{"compound": "Os2Sb2TeS", "space_group": "P-1", "method": "B3LYP", "remark": "doubtful: it includes the strain energy of another functional's geometry", "ΔH_mix relative to OsSbTe (P21/c) and OsSbS (P21/c) [meV atom⁻¹]": 57.86}